rSCAN gives trigonal Ga₂In₂As₃Sb (P3m1) a volume of 27.1 Å³/atom.
PBEsol predicts that monoclinic Ni₂AgCu₅ intermetallic (C2/m) (+1% biaxial strain in the (010) plane) has a volume of 11.9 Å³/atom.
SevenNet-l3i5 (machine-learned potential) predicts that LuZrSbO6 (P312) (on the lattice of LaZrSbO6) has a bulk elastic modulus of 86 GPa.
r²SCAN-L gives 2H-TaTe₂ (P6₃/mmc) a DOS within ~0.2 eV of EF of 0.932 states/eV per atom.
PBEsol gives K2Ga2O2TeS (Pmm2) a DOS within ~0.2 eV of EF of 0.156 states/eV per atom.
PBEsol predicts that trigonal In₃As₂Sb (P3̄m1) (+2.4% uniaxial strain along [0001]) has a calculated band gap Eg of 0.00 eV.
MACE-MPA-0 (machine-learned potential) gives inverse perovskite Ti₃AlN (+1.2% uniaxial strain along [001]) a volume of 14.1 Å³/atom.
r²SCAN+rVV10 gives monoclinic Sn₂TaTe₆ (tin tantalum telluride) (C2/m) a DOS within ~0.2 eV of EF of 0.362 states/eV per atom.
PBEsol gives rhombohedral SrPdBi₂O₆ (strontium palladium bismuth oxide) (R3) (remark: doubtful) a static k value of 33.7.
HSE06 predicts that monoclinic CaPbAl₂O₅ (calcium lead aluminum oxide) (Cm) has a calculated smallest valence-to-conduction band gap at the same k-point of 3.323 eV and a median ħω of optical transitions of 8.234 eV.
PBEsol gives tetragonal Zr₃Ru₂Pt intermetallic (P4/mmm) a ΔEf of -0.71 eV/atom.
PET-OMat-S (machine-learned potential) predicts that trigonal TiTa₆Nb₂ intermetallic (P3̄m1) has a ΔEf of 0.02 eV/atom.